Within PET-OMAD-S (machine-learned potential), In5Al2N3Sb4 in R3m is found to have a formation energy per atom of 0.22 eV per atom. MgIrSn2 in Cmcm (uniaxial strain ε = -3% along [001]) was studied in LDA, where its density of electronic states g(E) within roughly 0.2 eV on either side of the Fermi level equals 0.305 states/eV per atom. PbCd3Se3Te in Pmm2 was studied in PBEsol, where its average volume per atom equals 32.2 Å³ per atom. Within LDA, SbBSe in R-3m is found to have a density of electronic states g(E) within roughly 0.2 eV on either side of the Fermi level of 0.144 states/eV per atom.